Simulation summary

- RhPt2Ni2Al5 (P4/mmm), (110) surface, 6.2 Å film: HSEsol+SOC DOS near EF (about ±0.2 eV) 0.309 states/eV per atom
- IrBa2O6 (P63mc, #186), Rh atom occupying an Ir lattice site (Rh_{Ir}), 1/4 substitution: HSE06 DOS near EF (about ±0.4 eV) 0.207 states/eV per atom, electron spin polarization in an energy window around EF -95.86 %, net μ_spin per cell 2 Bohr magnetons, largest local magnetic moment (spin contribution) 1.277 Bohr magnetons